We ran GGA-PBEsol on Zn substituting for Cd (site 4 of 6) in Cd6HgS4Se3 (R3m) (1 in 18) and found that its substitution energy E_sub is -0.27 eV.
When the neutral Ga_Zn defect (8-fold site) in tetragonal Ca₂Zn₃InGa₄ (P-4m2) (30-site supercell, all Δμ = 0 relative to the elemental phases) is calculated with LDA (remark: doubtful: it includes the strain energy of another functional's geometry), the formation enthalpy is -0.17 eV.